Computed values

formula  space group  system  functional  remark  result  experimental value
Pd2LiBi  P4/mmm  -  PET-OMat-S (machine-learned potential)  -  atomic volume 17.9 Å^3/atom  -
Ca2AuN  Cmcm  -  PET-OMAD-S (machine-learned potential)  -  E<sub>form</sub> -0.84 eV atom⁻¹  -
rhombohedral Sn<sub>2</sub>Ni<sub>2</sub>ZrHf  R3m  -  PBE  -  average electron effective mass 0.54 m_e  -
cubic Zn<sub>7</sub>Mo  Fm-3m  -  PBEsol  -  density of states within about 0.4 eV of the Fermi energy 0.277 states/eV per atom  -
Si3GeN4O2  P1  -  MACE-MPA-0+D3(BJ) (machine-learned potential)  -  modulus of rigidity (Hill average) 79.10 GPa; Hill Young's modulus E<sub>H</sub> 187.0 GPa; E<sub>mix</sub> (ref. Si<sub>2</sub>N<sub>2</sub>O and Ge<sub>2</sub>N<sub>2</sub>O, both Cmc21) 2.364 meV atom⁻¹  -
tetragonal CdAs<sub>2</sub>  I4<sub>1</sub>22  In<sub>Cd</sub>, on 1 of 8 sublattice sites  PBEsol  -  ΔE<sub>sub</sub> 0.18 eV  -
orthorhombic ordered Sc<sub>0.5</sub>In<sub>0.5</sub>N  Pmmn  (010)-oriented surface, 9.2 Å thin film  PBE  -  E<sub>vac</sub> − E<sub>CBM</sub> 2.89 eV  -
hexagonal WSiC<sub>2</sub>  P6<sub>3</sub>mc  V<sub>C</sub>[0] (4-fold site), relative to the pure elements, supercell of 32 atoms  PET-OMat-S (machine-learned potential)  -  formation enthalpy 0.30 eV  -
Sr2CdSi2O7  P-421m  -  SevenNet-l3i5 (machine-learned potential)  -  bulk modulus B 72 GPa  -
tetragonal NbTiO<sub>4</sub>  I-4m2  -  r2SCAN  -  density of states within about 0.2 eV of the Fermi energy 0.418 states/eV per atom; near-E<sub>F</sub> spin polarization 78.76 %; max. atomic spin moment m<sub>s</sub> 0.400 Bohr magnetons  -
orthorhombic AlGaSbAs  I2<sub>1</sub>2<sub>1</sub>2<sub>1</sub>  -  PBEsol  -  volumetric mass density 4.739 g/cm3; average nearest-neighbor distance 2.513 Å; length of lattice vector a 5.910 Å; lattice parameter b 5.914 Å; c-axis length 11.77 Å; average distance from Sb to its 4 nearest neighbors 2.646 Å  -
rhombohedral BaTiO3  R3m  neutral Ti interstitial, 35-atom cell  PBE  -  maximum change in position of a host atom 0.652 Å  -
orthorhombic Bi<sub>2</sub>Na<sub>2</sub>Se<sub>3</sub>S  Imm2  -  LDA  doubtful: the k-points may have missed a band edge, or a crossing of bands  reciprocal of the direction-averaged inverse hole effective mass 0.113 m_e  -
lacunar spinel GaMo<sub>4</sub>S<sub>8</sub>  F-43m  (001)-oriented surface, 14.5 Å thin film  PBEsol  -  magnetic moment 0.02 μ_B/atom  -
trigonal MgGeN<sub>2</sub>  P3m1  biaxially strained by -0.5% in the ordered crystal's own (0001) plane  PBE  -  length of lattice vector a 3.228 Å; c-axis length 5.422 Å  -
orthorhombic ordered PtGe<sub>0.5</sub>Si<sub>0.5</sub>  Pmn2<sub>1</sub>  (100)-oriented surface, 3.6 Å thin film  PBEsol  -  average nearest-neighbor distance 2.438 Å; slab thickness between the outermost nuclei 2.986 Å; shortest interatomic distance 2.401 Å  -
orthorhombic KRbS<sub>3</sub>  Cmc2<sub>1</sub>  -  MACE-MPA-0+D3(BJ) (machine-learned potential)  -  bulk modulus B 20 GPa  -
cubic TiZrSrBaO<sub>6</sub>  F-43m  -  SevenNet-0 (machine-learned potential)  -  ω<sub>max</sub>(Γ) of the simulation cell 785.6 cm⁻¹  -
monoclinic MoWS<sub>3</sub>Se  Pm  2D sheet, 1L nanosheet  HSEsol  -  theoretical electronic band gap 2.25 eV  -
hexagonal Co<sub>2</sub>Li  P6<sub>3</sub>/mmc  -  MACE-MPA-0 (machine-learned potential)  -  E<sub>form</sub> 0.16 eV atom⁻¹  -
rhombohedral AlYO<sub>3</sub>  R-3c  (11-20)-oriented surface, 5.3 Å thin film  PBE  -  ionization potential (IP) 6.23 eV  -
rhombohedral AlBN<sub>2</sub>  R3m  (11-20)-oriented surface, 5.7 Å thin film  PBE  -  E<sub>vac</sub> − E<sub>CBM</sub> 2.82 eV  -
orthorhombic Nb<sub>5</sub>Ge<sub>3</sub>  Fmmm  -  LDA  -  length of lattice vector a 9.331 Å; lattice parameter b 9.331 Å; c-axis length 11.85 Å  -
orthorhombic ordered CdS<sub>0.25</sub>Se<sub>0.75</sub>  Pmm2  -  PBEsol+D3  -  theoretical electronic band gap 0.58 eV  -
orthorhombic ordered GaP<sub>0.4</sub>As<sub>0.6</sub>  Imm2  (100)-oriented surface, 5.9 Å thin film  LDA  -  ionization potential (IP) 5.28 eV  -
InP  -  (110)-oriented surface, 16.6 Å thin film  LDA  doubtful: it includes the strain energy of another functional's geometry  surface energy 0.79 J/m2  surface energy = 0.86 J/m² ((110) face, fracture surface energy)
orthorhombic PbSiGeSn  Pmm2  -  revTPSS  doubtful: it includes the strain energy of another functional's geometry  E<sub>mix</sub> (ref. Si<sub>2</sub>GeSn and Pb<sub>2</sub>GeSn, both Pmm2) 87.95 meV atom⁻¹  -
zinc-blende GaN  F-43m  C substituting for N, 1 in 16  r2SCAN  -  length of lattice vector a 4.509 Å; mean dopant-site bond length (CN = 4) 1.953 Å; per-atom volume change ΔV/V<sub>0</sub> 0.719 %  -
rhombohedral GaInAsSb  R3m  Se<sub>As</sub>, with 14.3% selenium  PBE  -  length of lattice vector a 4.426 Å; c-axis length 21.47 Å; mean dopant-site bond length (CN = 4) 2.765 Å; per-atom volume change ΔV/V<sub>0</sub> 1.378 %  -
trigonal VWC  P3m1  -  PBEsol  -  density of states within about 0.4 eV of the Fermi energy 0.456 states/eV per atom  -
rhombohedral AgCu<sub>3</sub>O<sub>2</sub>  R-3m  -  optB88-vdW  -  E<sub>form</sub> -0.44 eV atom⁻¹  -
MoAlSi  P3212  (0001) surface, 11.0 Å film  PBEsol  -  average nearest-neighbor distance 2.552 Å; slab thickness between the outermost nuclei 8.897 Å; shortest interatomic distance 2.496 Å  -